Calculated properties

CaY₂O₄ [#227] by r2SCAN meta-GGA => ρ 4.23 g/cc, energy relative to the most stable decomposition products 57 meV per atom, atomisation energy per atom 6.73 eV/atom
MgCo2O4 [Fd-3m], temperature: 300 by Boltzmann equation in PET-MAD, on a structure that the potential relaxed and DFT didn't => MLIP-BTE ⟨κ_lat⟩ at 300 K 73.32 W/mK, largest principal value of the lattice thermal conductivity tensor at 300 K (machine learning interatomic potential, phonon BTE) 73.32 W/mK, MLIP-BTE phonon thermal conductivity at 300 K, minimised over all directions 73.32 W/mK, max-to-min anisotropy ratio of the phonon thermal conductivity at 300 K from BTE calculations with a machine-learned force field 1.00, direction-averaged LTC in the isotopically pure limit at 300 K (MLP-based phonon BTE) 74.20 W/mK, average phonon linewidth-to-frequency ratio at 300 K from the Boltzmann transport equation with a machine-learned interatomic potential 0.39 %
K₃Y₂ScS₆ [#12] by HSE06 hybrid DFT => calculated minimum direct band gap 3.59 eV
Fe₂CoRh [#123] by r2SCAN meta-GGA => compression modulus 203 GPa
Sc₅MoTcC₇ [#38] by r2SCAN meta-GGA => compression modulus 169 GPa
Zr7TiNb8O24N8 [P1] by HSE06 hybrid DFT => calculated band gap Eg 3.01 eV
FeAl [P4/mmm] by r2SCAN meta-GGA => shear modulus 57 GPa, elastic modulus (E) 146 GPa; vs observed: FeAl (Pm-3m): Young's modulus 260 GPa
germanium disulfide-II, (110) slab by r²SCAN+rVV10 => specific surface energy 0.60 J/m²
Sm₄Ti₃O₁₂ [#148], (011̄2) slab by r2SCAN meta-GGA => specific surface energy 1.22 J/m²
ordered Ge₀.₉Si₀.₁ [#44] by HSE06 hybrid DFT => calculated minimum direct band gap 1.08 eV
Tl₂AgAl₃Si₃O₁₂ [#173] by a fit to the RPA's screening (on r²SCAN's bands) => range-separation parameter 1.29 Å⁻¹
PbThTe₃ [#70] by r2SCAN meta-GGA => ρ 6.67 g/cc, energy relative to the most stable decomposition products 5 meV per atom, atomisation energy per atom 4.16 eV/atom